First-principles data

LDA+U run on SnTiO3 (No. 11) finished: hole mass (harmonic mean over directions) = 1.253 m_e